Simulation summary

DFT-r2SCAN run on MgWN2 (space group P21/m, #11) finished: volume = 10 Å³/atom
DFT-r2SCAN run on Ag3Sn6As (space group P3, #143) finished: volume = 28 Å³/atom
DFT-r2SCAN run on SrCa(CO3)2 (space group R-3, #148) finished: energy of formation = -2.4 eV/atom
DFT-r2SCAN run on BaAg2O2 (space group I41/amd, #141) finished: density = 6.90 g/cm³, cohesive energy = 3.97 eV/atom
DFT-r2SCAN run on Os2Si (space group Cmcm, #63) finished: volume = 13 Å³/atom
DFT-r2SCAN run on CsK6NaGe6Si2 (space group Pa-3, #205) finished: volume = 33 Å³/atom
r2SCAN+rVV10 run on Hf(CO3)2 (space group P-3, #147) finished: energy of formation = -2.2 eV/atom
DFT-r2SCAN run on La2RuN3 (space group Immm), (013) surface finished: work function = 3.5 eV
DFT-r2SCAN run on CuCoSe2 (space group P-42m, #111) finished: shear modulus = 22 GPa, Young's modulus = 56 GPa
r2SCAN+rVV10 run on MgBeTe2 (space group Pmc21, #26) finished: density = 4.34 g/cm³, energy above competing phases = 55 meV/atom, cohesive energy = 3.37 eV/atom
DFT-r2SCAN run on HfV2 (space group I41/amd, #141) finished: energy of formation = 0.0 eV/atom
DFT-r2SCAN run on La3Co4Ge4 (space group I4/mmm, #139) finished: net moment = 0.0 μB/atom